Q: What does LDA give for polar orthorhombic (Pca21) HfO2 with Ti on 6.25% of the cation sites (clamped to the polar phase's (001) plane at +2% biaxial strain, in its own lowest orientation, one quasi-random Hf30Ti2O64 cell) (remark: not checked against measurements)?
A: The energy relative to the polar orthorhombic Pca2_1 film is -11.9 meV per formula unit.